Q: What does GGA-PBEsol give for C at the Σ9 symmetric tilt boundary with GB plane (221) and tilt axis [11̄0] in bcc Mo (one solute atom per 0.89 nm²) (remark: the same calculation in r2SCAN missed its lab check)?
A: The segregation energy from an interstitial site in bulk Mo (negative if bound) (most stable site) is -2.19 eV.